crystal & symmetry & functional & result & measured \\
\hline
Ti2Fe3SbTe & Fd-3m, no. 227 & GGA-PBEsol & density 8.20 g/cm³; D(EF) 0.67 per eV per atom & - \\
KBiThS4 & Pmc21, no. 26 & r²SCAN+rVV10 & density 5.29 g/cm³; atomisation energy per atom 4.66 eV per atom & - \\
SrIF & P4/nmm & r²SCAN+rVV10 & density 4.90 g/cm³; signed distance to the hull of all other phases (positive above) -61 meV/atom; atomisation energy per atom 4.60 eV per atom & - \\
CrAsO3 & Pnma, no. 62 & r²SCAN+U & density 5.50 g/cm³; signed distance to the hull of all other phases (positive above) 139 meV/atom & - \\
Ba2InO3I & P4/nmm, no. 129 & r²SCAN+rVV10 & density 6.16 g/cm³; signed distance to the hull of all other phases (positive above) -6 meV/atom; atomisation energy per atom 4.88 eV per atom & - \\
CoNi2Be5 & P4/mmm, no. 123 & r²SCAN & density 5.45 g/cm³; signed distance to the hull of all other phases (positive above) 22 meV/atom; atomisation energy per atom 4.45 eV per atom; D(EF) 0.28 per eV per atom & - \\
NaFeVO4 & I-4, no. 82 & r²SCAN+rVV10 & density 3.38 g/cm³; atomisation energy per atom 5.33 eV per atom & - \\
ErCl3 & Cmcm & r²SCAN & density 4.65 g/cm³; signed distance to the hull of all other phases (positive above) 27 meV/atom & ErCl3 (C2/m): density 3.77 g/cm³ \\
V3W2Os3 & R-3m & r²SCAN & density 15.91 g/cm³; atomisation energy per atom 6.96 eV per atom; D(EF) 0.75 per eV per atom & - \\
Na2Au3Cd14 & R-3m, no. 166 & r²SCAN & density 8.80 g/cm³; signed distance to the hull of all other phases (positive above) 19 meV/atom; atomisation energy per atom 1.59 eV per atom; D(EF) 0.29 per eV per atom & - \\
Bi2Cu7S7 & Cm, no. 8 & r²SCAN & density 5.96 g/cm³; atomisation energy per atom 3.54 eV per atom; D(EF) 0.257 per eV per atom & - \\
Li3OF & Cmcm, no. 63 & r²SCAN & density 2.26 g/cm³; signed distance to the hull of all other phases (positive above) 107 meV/atom; atomisation energy per atom 4.04 eV per atom & - \\
Rb2CoO3 & C2/m, no. 12 & r²SCAN & density 3.95 g/cm³; atomisation energy per atom 3.91 eV per atom & - \\
SrMg(CO3)2 & R32, no. 155 & r²SCAN & density 3.33 g/cm³; atomisation energy per atom 5.88 eV per atom & - \\
LuTl2 & Cmmm & r²SCAN & density 12.61 g/cm³; signed distance to the hull of all other phases (positive above) -10 meV/atom; atomisation energy per atom 3.07 eV per atom; D(EF) 0.46 per eV per atom & - \\
CaMgSn & F-43m, no. 216 & r²SCAN & density 3.35 g/cm³; atomisation energy per atom 2.91 eV per atom & - \\